## ferroelectric lithium tantalate, substitutional P impurity at the O site (PO)
DD-RSH-CAM results
distance from the P atom to its nearest neighbour, O (charge +7): 1.52 Å
displacement of the P atom from the lattice site (charge +7): 2.09 Å
distance from the P atom to its nearest neighbour, O (charge +3): 1.60 Å
displacement of the P atom from the lattice site (charge +3): 1.39 Å
distance from the P atom to its nearest neighbour, Li (charge -1): 2.23 Å
displacement of the P atom from the lattice site (charge -1): 0.49 Å

## wurtzite GaN [P63mc], Cl on N's site, charge +2, C3v symmetry, atom: the defect's Cl, with 4 Ga as neighbours
HSE06 at r2SCAN's lattice results
single-atom (Einstein) wavenumber (stiffest axis, with all other atoms held, 72-site cell, one k-point): 275 cm-1

## amorphous HfO2 film surface with an areal OH density of 6.7/nm², reaction C3H9OSi* + H2 → C3H10OSi + H* at a full inhibitor layer of (dimethylamino)trimethylsilane (bound by SiMe3(NMe2) + H* → SiC3H9* + C2H7N; 2.5 per nm²), 1.19 nm² cell
r2SCAN+rVV10 results
remark: one patch of a glass that a learned potential made
length of the new H-Hf bond in the product: 1.92 Å

## clean molybdenum (110) surface, reaction Mo(PhEt)2 → C16H19Mo* + H* (by C-H scission; Mo(PhEt)2 = bis(ethylbenzene)molybdenum) at a full inhibitor layer of 3-hexyne (bound by hexyne → C6H9* + ½ H2; 3.3 per nm²), less one molecule per cell,, 1.54 nm² cell, gas at 10 Pa
transition-state theory on optB88-vdW//r2SCAN+rVV10 results
remark: not checked against measurements; a structure isn't fully relaxed; with estimated vibrations
log10 of the reaction probability per collision (250 °C): -2.8

## gaseous SnF(dmamp), name: (1-dimethylamino-2-methyl-2-propoxo)fluorotin
ωB97M-V//ωB97X-D3(BJ) results
remark: not checked against measurements
vertical ionization energy: 8.76 eV
adiabatic ionization energy: 8.30 eV
adiabatic electron affinity (the anion is rearranged): 0.16 eV
anion vertical detachment energy (the anion is rearranged): 1.15 eV

## the gas-phase ion-pair formation e⁻ + Mo(O2CH) → Mo⁺ + O2CH⁻ + e⁻
PBE0-D3(BJ)//ωB97X-D3(BJ) results
remark: not checked against measurements
thermochemical threshold energy at 0 K: 7.37 eV

## cuprite (cuprous oxide), substitutional W impurity at the Cu site (WCu)
DFT (r2SCAN) results
Bader charge of the W atom (defect charge +1): 1.43 e
Bader charge of the W atom (defect charge 0): 1.28 e
Bader charge of the W atom (defect charge -1): 1.17 e

## FeI3 → FeI2 + I (gas phase)
B2GP-PLYP-D3(BJ)//ωB97X-D3(BJ) results
remark: not checked against measurements
bond dissociation energy at 0 K: 1.22 eV

## zinc-blende CdTe [F-43m], Zn on Cd's site, neutral, 1e20 defects/cm³
HSE06 (partly with r2SCAN force constants) + T-matrix and Boltzmann transport results
remark: the same calculation in r2SCAN missed its lab check; a lower structure may have been missed; this charge state may not be the stable one
lattice thermal conductivity at 200 K: 9.60 W/(m K)
lattice thermal conductivity at 400 K: 4.37 W/(m K)
lattice thermal conductivity at 600 K: 2.66 W/(m K)

## gas-phase ion-pair formation e⁻ + Si(OH)(OMe)2 → Si(OMe)2⁺ + OH⁻ + e⁻
PBE0-D3(BJ)//ωB97X-D3(BJ) results
remark: not checked against measurements
thermochemical threshold energy at 0 K: 10.24 eV

## Ga–O bond cleavage by F⁻ in the gallium silicate cluster model Ga(OH)2(H2O)-OSi(OH)3 in aqueous solution, 3 further explicit waters, etchant at 1 mol/L, a path on which the metal first binds the new group
ωB97M-V/SMD//B3LYP-D4 results
remark: this method missed its lab check; the metal has fewer neighbors than in many solids, so may react far more easily than its film; the metal may hold too few waters; ωB97M-V's barriers on metals are below measured ones; forms with a further bridge, which can be much lower, were left out
Gibbs energy barrier at 25 °C (largest rise from the reactants or any minimum reached first): 55.2 kJ/mol
log10 of the Eyring rate per bond in s⁻¹ (25 °C, 1 mol/L of etchant): 3.1

## H_fcc/Ru(0001) at θ_H = 1, Sn atom (in C6H18N3Sn; bonded to 3 N, and to Ru of the surface) of reacted Sn(NMe2)4 (split into C6H18N3Sn (on Ru) and C2H7N (with H from the slab, with no bond to the surface)), coverage 0.99 per nm²
r2SCAN+rVV10 results
remark: other products may be lower
shortest bond length Sn-N: 2.05 Å
longest bond length Sn-N: 2.27 Å
bond length Sn-Ru (to the surface): 2.73 Å
height above the adsorbate-free surface's top heavy atom: 2.8 Å

## monoclinic gallium oxide, substitutional As impurity at the O site (AsO), threefold (two tetrahedral Ga neighbors) O site, charge -1, As relaxed off the site, no free-carrier scattering, averaged over directions
PBEsol (partly with r2SCAN force constants) + T-matrix and Boltzmann transport results
remark: the same calculation in r2SCAN missed its lab check on dopants that give free carriers; the defect's scattering is probably a little low
lattice thermal conductivity at 300 K (1e17 defects/cm³): 17.0 W/(m K)
lattice thermal conductivity at 300 K (1e18 defects/cm³): 16.9 W/(m K)
lattice thermal conductivity at 300 K (1e19 defects/cm³): 16.3 W/(m K)
lattice thermal conductivity at 300 K (1e20 defects/cm³): 12.7 W/(m K)
lattice thermal conductivity at 300 K (1e21 defects/cm³): 6.47 W/(m K)

## clean platinum (111) surface, reaction Ru(tmm)(CO)3 → Ru(tmm)(CO)2* + CO* (Ru(tmm)(CO)3 = tricarbonyl(trimethylenemethane)ruthenium) at a full inhibitor layer of acetylacetone (enol) (bound by Hacac → C5H7O2* + ½ H2; 2.4 per nm²), 1.67 nm² cell
optB88-vdW//r2SCAN+rVV10 results
remark: not checked against measurements; a higher saddle may lie on the way; from a constrained structure, not a true saddle
transition-state energy (relative to the separated reactants): 2.16 eV
activation barrier (from the adsorbed state): 2.95 eV
shift of the transition-state energy by the inhibitor (inhibited less uninhibited surface, each at its best site): 5.19 eV

## amorphous ternary oxide containing gallium and zinc in a mole ratio of 1 to 1, O atom (bonded to 3 Zn; 3.87 Å from the defect) at an O vacancy holding two H (charge 0; as two H on metals; the missing O was bonded to 2 Ga and 1 Zn; nearest metals Ga at 1.8 Å, Zn at 1.9 Å, Ga at 2.2 Å, Zn at 3.2 Å and Ga at 3.2 Å)
DFT (r2SCAN) results
remark: not checked against measurements; a learned potential made the glass; with the core hole its sign may differ
initial-state O 1s binding-energy shift (relative to its element's mean in the defect-free film): -0.65 eV
initial-state O 1s binding-energy shift (relative to the same atom without the defect): -0.04 eV

## trimethylsilyl-passivated SiO2 (101) surface (α-cristobalite model) with 2.4 ≡Si-O-SiMe3 and 2.4 OH per nm², etch step (*O)Si(CH3)3 + H2O(g) → (*O)Si(CH3)2(OH) + CH4(g) (H2O replacing CH3), 1.63 nm² cell
ωB97M-V//r2SCAN+rVV10 results
remark: r2SCAN+rVV10 missed its lab check on barriers
activation barrier (from the adsorbed state): 2.43 eV
transition-state energy (relative to the separated reactants): 1.68 eV
reverse barrier (from the adsorbed products): 3.20 eV